{"compound": "rhombohedral GaInCs₂F₆", "space_group": "R3̄m", "method": "HSE", "computed smallest direct band-gap energy Eg,dir [eV]": 4.62, "computed energy gap including spin-orbit interaction [eV]": 4.60}
{"compound": "monoclinic copper metaphosphate", "space_group": "C2/c", "method": "r2SCAN+U+rVV10", "computed smallest direct band-gap energy Eg,dir [eV]": 2.84}
{"compound": "tetragonal Ta₂Ti₄Sr₄NaKN₁₂", "space_group": "P4/nmm", "method": "HSE", "computed smallest direct band-gap energy Eg,dir [eV]": 1.31}
{"compound": "rhombohedral Y₅Tl₃O₁₂", "space_group": "R3̄", "method": "HSE", "computed smallest direct band-gap energy Eg,dir [eV]": 2.84, "volumetric mass density [g/cm^3]": 6.99}